According to DFT (PBE), B2NP [R3m] (biaxially strained by -0.8% in the (11-20) plane) (remark: doubtful: the gap is so narrow that the bands may be crossed or inverted) has a computed band gap of 0.12 eV.
According to DFT (PBEsol), TaInS2 [P63/mmc] (remark: doubtful: it includes the strain energy of another functional's geometry) has a formation enthalpy of -0.92 eV per atom.
At the HSE06@PBE level, potassium alanate [I-4m2] shows a computed band gap of 4.73 eV.
According to SevenNet-0 (machine-learned potential), Nd2FeO4 [I4/mmm] has a B0 of 140 GPa.
At the DFT (PBE) level, FeNiP [Pm] (biaxially strained by +1% in the (010) plane) (remark: doubtful) shows a density of electronic states g(E) within roughly 0.2 eV on either side of the Fermi level of 0.426 states/eV per atom and a spin polarization near the Fermi level of -54.03 %.
According to DFT (PBEsol), In5Cl9 [R-3c] (P = 6 GPa) has an effective mass of electrons of 0.46 m₀.
At the rev-vdW-DF2 level, Al4Se3S [Cm] (on the lattice of Ga4Se3S) shows a directionally averaged hole effective mass (harmonic mean) of 0.408 m₀.
According to DFT (PBEsol), PdPt2Co3O6 [C2/m] (biaxially strained by +2.4% in the (001) plane, cell otherwise fixed) has a density of electronic states g(E) within roughly 0.4 eV on either side of the Fermi level of 0.311 states/eV per atom, an elastic strain energy of 17.03 meV per atom and an average of the two in-plane principal stresses (tension taken as positive) of 11.05 GPa.